Task: estimate the SCAN result for ordered Mg0.5Cd0.5ZnSiO4 (C2) (-0.5% isotropic strain within the (010) plane) (remark: doubtful).
Answer: direction-averaged hole mass m_h (harmonic mean) 2.855 m₀

Q: What does HSE06 give for tausonite (SrTiO3) (-4.5% isotropic strain within the (111) plane)?
A: The calculated E_g is 3.23 eV.
In the lab, unstrained SrTiO3 (cubic perovskite, Pm-3m) shows a band gap of 3.25 eV.